Computed values

Within PBEsol on HSE06 geometries, a pair made of Zn-site Ag and an interstitial Li atom in wurtzite ZnO (charge +1, spin 1/2, about Cs symmetry, nucleus: Zn with 4 O at 1.94 to 2.03 Å, 2.79 Å from the atom with the most spin) is found to have a quadrupole coupling constant of ⁶⁷Zn of 11.1 MHz and a net spin within the atom's Voronoi cell of 0.015 electrons.